Computed values

bare Ir(111), C atom (in C8H13Pt; bonded to H and 2 C, and to Ir of the surface; one of 2 alike) of the adsorbed product of the step Pt(MeCp)Me3 → Pt(MeCp)Me2* + Me*, coverage 0.98 per nm² | RPBE ΔSCF on r2SCAN+rVV10 geometries (remark: not checked against measurements; the product may have lower forms) | core-level C 1s binding-energy shift (relative to C bonded to H, 2 C and Pt in gaseous Pt(MeCp)Me3, C-C 1.43 Å, C-Pt 2.33 Å, after adding the adsorbate-free surface's work function) -0.87 eV
monoclinic ZrO2(-111) hydroxylated to 4.5 bridged OH groups/nm², C atom (in C9H17N2O3Zr; bonded to 2 H, N and O) of the adsorbed product of the step O-Zr(C5H5)(NMe2)2* + O3 → O-Zr(C5H5)(NMe2)(NMeCH2-OOOH)* (earlier: ZrCp(NMe2)3 binds at O-H and loses NMe2 as HNMe2), surface concentration Γ = 0.75 nm⁻² | PBEsol ΔSCF on r2SCAN+rVV10 geometries (remark: not checked against measurements; the product may have lower forms) | C 1s CLS w.r.t. C coordinated to 3 H and 1 N in the free CpZr(NMe2)3 molecule 0.64 eV
chlorinated alpha-Al2O3 (0001) with 5.1 terminal Cl per nm² plus 5.1 bridging OH per nm², C atom (in C4H13N2Si; bonded to 3 H and N; C-N 1.45 Å; one of 2 alike) of the adsorbed product of the step O-H* + SiH(NMe2)3 → O-SiH(NMe2)2* + HNMe2, surface concentration Γ = 0.73 nm⁻² | HSE06 ΔSCF on r2SCAN+rVV10 geometries (remark: not checked against measurements; the product may have lower forms) | C 1s BE shift relative to C coordinated to 3 H and one N in tris(dimethylamino)silane (TDMAS) vapor 0.97 eV
hydroxylated α-cristobalite SiO2(101) (single silanols, 4.9 OH/nm²), C atom (in a molecule with no bond to the surface; bonded to H, 2 C and Ru; one of 5 alike) of intact adsorbed (2,4-dimethylpentadienyl)(ethylcyclopentadienyl)ruthenium, surface concentration Γ = 0.61 nm⁻² | r2SCAN ΔSCF on r2SCAN+rVV10 geometries (remark: not checked against measurements) | core-level C 1s binding-energy shift (relative to C bonded to H, 2 C and Ru in gaseous Ru(EtCp)(dmpd), a mean over 5 such atoms) 0.34 eV | initial-state part of the C 1s shift (relative to C bonded to H, 2 C and Ru in gaseous Ru(EtCp)(dmpd), a mean over 5 such atoms) 0.85 eV | final-state (screening) part of the C 1s shift (relative to C bonded to H, 2 C and Ru in gaseous Ru(EtCp)(dmpd), a mean over 5 such atoms) -0.51 eV
F/Si(100)-(2×1) (1 ML, one F per dimer atom), C atom (bonded to 3 H and Al; C-Al 1.95 Å) of intact adsorbed AlMe3, surface concentration Γ = 0.85 nm⁻² | PBEsol ΔSCF on r2SCAN+rVV10 geometries (remark: not checked against measurements; at best metastable, as a reacted form is lower) | C 1s core-electron binding energy shift (ΔCEBE) relative to C attached to 3 H and Al in an isolated Al(CH3)3 molecule -1.03 eV
monoclinic HfO2(001) hydroxylated to 7.6 bridged OH groups/nm², C atom (bonded to 3 H and C) of intact adsorbed EtSH, surface concentration Γ = 0.95 nm⁻² | r2SCAN ΔSCF on r2SCAN+rVV10 geometries (remark: not checked against measurements) | C 1s core-level shift (CLS) with respect to carbon bonded to 3 H and one C in the free ethanethiol molecule -0.48 eV | initial-state part of the C 1s shift (relative to C bonded to 3 H and C in gaseous EtSH) 0.63 eV | final-state (screening) part of the C 1s shift (relative to C bonded to 3 H and C in gaseous EtSH) -1.11 eV
a-InGaZnO4 functionalized with OH at 6.9 groups/nm², C atom (in C7H11NZr; bonded to H, 2 C and Zr; one of 5 alike) of the adsorbed product of the step O-H* + O-Zr(C5H5)(NMe2)2* → (O)2Zr(C5H5)(NMe2)* + HNMe2 (earlier: ZrCp(NMe2)3 binds at O-H and loses NMe2 as HNMe2), surface concentration Γ = 0.86 nm⁻² | r2SCAN ΔSCF on r2SCAN+rVV10 geometries (remark: not checked against measurements; one small patch, and a learned potential made the glass; the surface is metastable, as it has a lower form; the product may have lower forms) | core-level C 1s binding-energy shift relative to C bonded to H, 2 C and Zr in gaseous ZrCp(NMe2)3 0.10 eV | initial-state part of the C 1s shift (relative to C bonded to H, 2 C and Zr in gaseous ZrCp(NMe2)3) 0.82 eV | final-state (screening) part of the C 1s shift (relative to C bonded to H, 2 C and Zr in gaseous ZrCp(NMe2)3) -0.72 eV
(010)-oriented β-Ga2O3 with a hydroxylated surface (terminal OH: 5.8 × 10¹⁴ cm⁻², bridging OH: 5.8 × 10¹⁴ cm⁻²), C atom (in CHO2; bonded to H and 2 O) of the adsorbed product of the step OH* + HCOOH → O2CH* + H2O, surface concentration Γ = 0.73 nm⁻² | PBEsol ΔSCF on r2SCAN+rVV10 geometries (remark: not checked against measurements; the product may have lower forms; less sure, as electrons probably drifted into a level that the hole pulls down) | C 1s CLS (ref. C bonded to H and 2 O in HCOOH gas) -1.96 eV
bare Mo(110), C atom (bonded to 3 H, and to 3 Mo of the surface) of intact adsorbed CH3, coverage 0.89 per nm² | PBEsol ΔSCF on r2SCAN+rVV10 geometries (remark: not checked against measurements) | EB(C 1s) + Φ(adsorbate-free surface) − EB(C 1s of C bonded to 4 H in gas-phase CH4) -1.80 eV
ruthenium (0001) bearing a complete H adlayer in the fcc positions, C atom (in CH4, which has no bond to the surface; bonded to 4 H) of reacted AlMe2(OiPr) (split into C4H10AlO (on Ru) and CH4 (with H from the slab, with no bond to the surface)), surface concentration Γ = 0.99 nm⁻² | r2SCAN ΔSCF on r2SCAN+rVV10 geometries (remark: not checked against measurements; other products may be lower; the hole is probably overscreened in this small cell) | ΔBE (C 1s, adsorbate-free surface WF added) vs. C bonded to 3 H and Al in the gas-phase DMAI monomer, AlMe2(OiPr) -0.01 eV
hydroxylated (001) face of anatase-phase TiO2 bearing 4.7 terminal OH groups per square nanometer, C atom (in C6H15O3Ti; bonded to 3 H and C; one of 4 alike) of the adsorbed product of the step O-Ti(OiPr)3* + H2O → O-Ti(OH)(OiPr)2* + iPrOH (earlier: Ti(OiPr)4 binds at O-H and loses OiPr as iPrOH), surface concentration Γ = 0.78 nm⁻² | r2SCAN ΔSCF on r2SCAN+rVV10 geometries (remark: not checked against measurements; the real surface's full reconstruction is left out; the product may have lower forms) | core-level C 1s binding-energy shift (relative to C bonded to 3 H and C in gaseous Ti(OiPr)4) -0.18 eV | initial-state part of the C 1s shift (relative to C bonded to 3 H and C in gaseous Ti(OiPr)4) 0.66 eV
(0001) surface of AlN with three fluorine atoms for every four outermost aluminum atoms, C atom (bonded to 2 H, C and Zn, and to Al of the surface; C-C 1.57 Å, C-Zn 1.96 Å, C-surface Al 2.20 Å) of intact adsorbed ZnEt2, surface concentration Γ = 1.00 nm⁻² | HSE06 ΔSCF on r2SCAN+rVV10 geometries (remark: not checked against measurements; the slab has an unscreened polarization field; at best metastable, as a reacted form is lower; a bond of the surface opens) | C 1s core-level shift vs. C bonded to 2 H, C and Zn in gas-phase ZnEt2 0.86 eV